LaNbO4 in I41/a, (001) surface, 5.9 Å film; GGA-PBE; specific surface energy 0.59 J/m2
tetragonal ZrSiO4 in I41/amd; GGA-PBEsol; ω_max(Γ) of the simulation cell 1003 1/cm